First-principles data

monoclinic Hg2Zn2S3Se [Cm], I on the Se site, 1 of 4 replaced; DFT-r2SCAN; lattice constant a: 15.17 Å; lattice constant b: 4.050 Å; lattice constant c: 7.094 Å; mean distance from the doped site to its 4 nearest neighbours: 2.894 Å; change in volume per atom: 3.190 %